DFT results

Task: estimate the PBEsol on r2SCAN+rVV10 geometries result for a slab model of the orthorhombic Pca21 ZrO₂ (001) surface (free-standing, 6 cation layers) (polarization along the c axis, 1×2 cell, 2 added OH⁻ ions on the positive face and 2 added H⁺ ions on the negative face, 1 La_Zr with 1 F_O in the 53 Å² cell, dopants in the outer cation layer of the positive polar surface) (remark: not checked against measurements; sensitive to the arrangement of H).
Answer: change in E_vac(positive polar face) − E_vac(negative polar face) due to doping 0.12 eV

Task: estimate the HSE06 on r2SCAN geometries result for a Zn atom (bonded to 4 O; 3.74 Å from the defect) at interstitial H (charge -1; as a hydroxyl; nearest metals Ga at 2.3 Å, Zn at 2.5 Å, In at 2.6 Å, In at 2.8 Å and Zn at 2.8 Å) in amorphous In-Ga-Zn oxide (In:Ga:Zn = 3:1:2) (remark: such values missed their lab check; a learned potential made the glass; it may ionize in a larger cell; metals trap two of the electrons, and in HSE06 such forms are almost never as stable as charge +1; the sign means little, as η is near 1).
Answer: ⁶⁷Zn quadrupole coupling constant (C_Q) -23.4 MHz

Task: estimate the rev-vdW-DF2 result for the reaction TiF4* + Al* → TiF3* + AlF* on Al-terminated γ-TiAl(110) precovered with 17.5 Al per nm² (cell cross-section 1.37 nm^2) (remark: the barrier may be too low, as DFT didn't follow the whole path).
Answer: r(Ti···F) of the scissile bond in the transition structure 2.67 Å, forming F-Al bond distance at the TS 2.25 Å, rigid-slab imaginary frequency at the first-order saddle point, given as a positive number 191 cm-1, q_ads(TS), net Bader charge -1.50 e and zero-point energy correction to the forward activation energy -0.03 eV

Q: What does RPBE on r2SCAN geometries give for Hf substituting for W in amorphous W₅₀Si₂₀N₃₀ (averaged over sites) (remark: not checked against measurements; a learned potential made the glass)?
A: The site-substitution energy against elemental bulk Hf and W is -1.51 eV.

Task: estimate the RPBE result for fcc Cu symmetric tilt Σ5 (310)/[001] GB with Rh solute (one solute per 0.81 nm² of boundary area) (remark: only its sign in r2SCAN was checked against measurements).
Answer: Rice-Wang change in work of separation per solute atom, solute at its most stable site on either fracture surface (negative if embrittling) 0.15 eV

Q: What does transition-state theory on RPBE//r2SCAN+rVV10 give for the reaction O-Co(MeCp)* + H2O → O-Co(OH)* + MeCpH (co-reactant's ligand exchange; following O-H* + Co(MeCp)2 → O-Co(MeCp)* + MeCpH; the grafted Co is bonded to one O and one OH of the surface) on α-cristobalite SiO₂(101) surface with a single-silanol density of 4.9 nm⁻² (periodic surface cell, 1.63 nm²) (remark: r2SCAN+rVV10 missed its lab check on barriers; a higher saddle may lie on the way; a spin crossing wasn't calculated; the reference surface relaxed to a lower form)?
A: The log10 k (s⁻¹) for barrier crossing from the adsorbed state, 300 °C is 2.0 and the log10 k (s⁻¹) for barrier crossing from the adsorbed state, 400 °C is 3.6.

Q: What does PBEsol on HSE06 geometries give for Cl on O's site next to Nb on Zr's site in monoclinic ZrO2 in P21/c (charge -1, spin 1/2, on the O site with 3 Zr at a mean 2.09 Å, about C1 symmetry, nucleus: Zr with 6 O at 2.03 to 2.26 Å and 1 Cl at 2.61 Å, 3.62 Å from the atom with the most spin) (remark: not checked against measurements; the sign means little, as η is near 1)?
A: The ⁹¹Zr nuclear quadrupole coupling constant (NQCC) is -35.9 MHz.

Q: What does optB86b-vdW on r2SCAN geometries give for Os on B's site in ZrB2 in P6/mmm (rich limits set by the pure elements or spontaneous vacancies, ignoring other compounds) (remark: not checked against measurements; may not be converged with the cell's size)?
A: The dissolution energy of Os from bulk Os (Zr-rich) is 4.89 eV and the dissolution energy of Os from bulk Os (B-rich) is 6.47 eV.

Q: What does r2SCAN with HSE06 band edges give for Au on Pb's site in PbZrO3 in Pbam (on the 4h site with 8 O neighbours at a mean 2.73 Å, with the pure elements as reservoirs) (remark: not checked against measurements)?
A: The E_form (EF at midgap) is 3.03 eV and the most stable charge state with the Fermi level at midgap is -1 e.

Task: estimate the HSE06 (partly with r2SCAN force constants) + T-matrix and Boltzmann transport result for a chlorine-for-oxygen substitution in corundum-type Ga₂O₃ (charge state +1, free-carrier scattering neglected, defect concentration 1 × 10²⁰ cm⁻³, directionally averaged) (remark: the same calculation in r2SCAN missed its lab check on dopants that give free carriers; the defect's scattering is probably a little low).
Answer: LTC at 300 K with the defect modelled solely by changes in interatomic force constants 13.4 W m⁻¹ K⁻¹

Q: What does rev-vdW-DF2 give for the reaction SiH3CH3* → SiH2CH3* + H* on Si-terminated NiSi2(111) precovered with 1.7 PF3 per nm² (1.15 nm² cell)?
A: The r(Si···H) of the scissile bond in the transition structure is 1.91 Å, the rigid-slab imaginary frequency at the first-order saddle point, given as a positive number is 453 cm-1, the q_ads(TS), net Bader charge is -0.30 e and the zero-point energy correction to the forward activation energy is -0.08 eV.

Q: What does HSE06 give for a gallium-site vacancy next to an indium-for-gallium substitution in wurtzite GaN (charge -2, spin 1/2, about Cs symmetry, nucleus: Ga with 4 N at 1.94 to 1.95 Å, 4.4 Å from the atom with the most spin, mean of 2 alike) (remark: rough, as it's sensitive to the k-mesh; the isotropic part lacks core polarization)?
A: The gallium-69 hyperfine parameter along the principal axis of weakest coupling is -3.83 MHz, the middle principal value of A(⁶⁹Ga) by magnitude is -6.22 MHz and the gallium-69 hyperfine parameter along the principal axis of strongest coupling is -6.54 MHz.

Q: What does r²SCAN give for InGaZnO₄:Zr (R3m) at a doping concentration of 4.9×10²⁰ cm⁻³ (4% of In replaced) (Ga/Zn layer-ordered crystal, periodic neutral dopants, pristine r2SCAN cell, no SOC) (remark: not checked against measurements)?
A: The mean energy of the Zr d level in the conduction band relative to the VBM is 4.50 eV, the minimum energy E_min of the Zr d-derived band in the CB (vs. VBM) is 4.16 eV, the top of the Zr-derived d level resonant in the conduction band, referenced to Ev is 5.17 eV, the proportion of states occupied in the conduction-band Zr d level is 0.0 % and the projection of the conduction-band Zr d level onto the Zr atom is 49 %.

Task: estimate the harmonic transition-state theory on optB88-vdW//rev-vdW-DF2 result for the reaction SiH3N(CH3)2* → N(CH3)2* + SiH3* on Ru/Si-terminated CsCl-type RuSi(110) precovered with 2.1 tmm per nm² (0.97 nm² cell, tmm: trimethylenemethane) (remark: the same calculation in rev-vdW-DF2 missed its lab check on clean surfaces' barriers; the layer rearranges into a higher form than its reference, and a lower one may exist; only an estimate, as no saddle converged; may be too fast, as any rise to the separated fragments isn't counted).
Answer: log10 of the reactive sticking coefficient at 300 °C, neglecting site blocking by the layer -5.2

Task: estimate the PBEsol on r2SCAN+rVV10 geometries result for a (111)-stacked superlattice of MgO and ZnO, both in the sodium chloride structure (cation planes per layer: 1/1, stress: 0, space group: R3̄m, axes: pseudocubic, a ≤ b ≤ c) (remark: not checked against measurements).
Answer: average BEC of O along a -2.16 e, average Z*bb(O) -2.16 e and Born effective charge along c averaged over all O ions -2.16 e

Task: estimate the r2SCAN+rVV10 on r2SCAN geometries result for cleavage along the (110) plane of BeCu in Pm3̄m (both surfaces Cu–Be terminated, initial interplanar distance 1.89 Å at the cleavage plane) (remark: not checked against measurements).
Answer: work of cleavage into two relaxed (1×1) surfaces 4.38 J/m2, unrelaxed cleavage energy (total for both faces) 4.40 J/m2 and critical stress σc for rigid cleavage, estimated at the r²SCAN peak-stress opening 29.3 GPa

Task: estimate the r²SCAN result for an O atom (bonded to 3 In and 1 Zn; 2.88 Å from the defect) at an O vacancy with one H 2.5 Å away (charge -1; as H on metal; the missing O was bonded to 3 In and 1 Ga; the metals nearest to the vacant site are Ga at 1.6 Å, In at 2.1 Å, In at 2.2 Å, In at 2.4 Å and In at 3.6 Å) in amorphous In-Ga-Zn oxide (In:Ga:Zn = 10:1:1) (remark: not checked against measurements; a learned potential made the glass; the structure isn't a minimum in HSE06; metals trap two of the electrons, and in HSE06 such forms are almost never as stable as charge +1; without the cell's charged background, about 0.2 eV higher per unit of positive charge; with the core hole its sign may differ).
Answer: initial-state O 1s core-level shift (CLS) from the mean O binding energy in the defect-free film 0.42 eV and ΔEB(O 1s, initial state) with respect to the same site in the defect-free cell -0.05 eV

Task: estimate the harmonic transition-state theory on rev-vdW-DF2 result for SiH₂I₂* dissociation to SiHI₂* + H* on the (100) face of Ni-terminated δ-Ni₂Si, axes chosen so that b < a < c, carrying 5.7 Cl per nm² (cell cross-section 1.05 nm^2) (remark: this method missed its lab check on clean surfaces' barriers; an adsorbed state may be short-lived; it may split as it lands).
Answer: log10(kf/s⁻¹) at 200 °C 12.0, log10(kf/s⁻¹) at 300 °C 12.1 and log10(kf/s⁻¹) at 400 °C 12.2

Task: estimate the DD-r2SCAN result for a hydrogen interstitial defect in CaF₂ in Fm3̄m (spin-polarized, total moment 0 μB at charge state +1 and 1 μB at charge state 0) (remark: one charge is never the lowest (negative U)).
Answer: ΔQ (+1/0) 4.53 amu^½ Å and maximum atomic displacement between charge states +1 and 0 1.92 Å

Task: estimate the HSE06 on r2SCAN geometries result for an O atom (bonded to 2 In and 1 Ga; 2.83 Å from the defect) at an O vacancy with one H 2.6 Å away (charge -1; as H on metal; the missing O was bonded to 2 In and 1 Ga; the metals nearest to the vacant site are Ga at 1.6 Å, In at 1.9 Å, In at 2.0 Å, Ga at 3.6 Å and In at 3.7 Å) in indium gallium oxide (amorphous, 1 In per 1 Ga) (remark: such values missed their lab check; a learned potential made the glass; metals trap two of the electrons, and in HSE06 such forms are almost never as stable as charge +1).
Answer: nuclear quadrupole coupling constant C_Q of ¹⁷O 5.30 MHz

Task: estimate the r2SCAN+rVV10//rev-vdW-DF2 result for the reaction CH3NH* → CH2NH* + H* on Al-terminated NiAl(100) (remark: the same calculation in rev-vdW-DF2 missed its lab check; the barrier may be too low, as DFT didn't follow the whole path).
Answer: ETS − EIS, with the adsorbed reactant as initial state 1.23 eV

Task: estimate the r²SCAN result for an O atom (neighbours Ga at 1.86 Å (which has 4 O), In at 2.09 Å (5 O), In at 2.19 Å (6 O); 2.49 Å from the defect) at interstitial H (charge -1; as H on metal; nearest metals Zn at 1.6 Å, In at 1.9 Å, Ga at 2.5 Å, Ga at 3.0 Å and Ga at 3.4 Å) in amorphous In-Ga-Zn-O (In:Ga:Zn = 1:1:2) (remark: such values missed their lab check; a learned potential made the glass; usually not the lowest form at this charge; includes a lasting rearrangement of the glass).
Answer: nuclear quadrupole coupling constant C_Q of ¹⁷O 5.03 MHz and electric field gradient asymmetry parameter 0.36

Task: estimate the TASK result for O vacancy near the amorphous Al₂O₃/amorphous SiO₂ interface (z = 0.5 Å into amorphous Al₂O₃, with z = 0 at interface 2) (remark: one site in one model; a metastable level in HSE06; includes a wider rearrangement of the stack; the same calculation in HSE06 missed its lab check).
Answer: (+1/0) charge transition level above the VBM of amorphous Al₂O₃ 2.41 eV

Task: estimate the HSE06 result for C on an inner site of N in free-standing monolayer WSi2N4 (remark: such sites, shapes and spins missed their lab check).
Answer: N_↑ − N_↓ (q = -1) 0.0 Bohr magnetons, nearest-neighbour C–Si distance in charge state -1 1.77 Å and C Bader charge, charge state -1 -1.83 e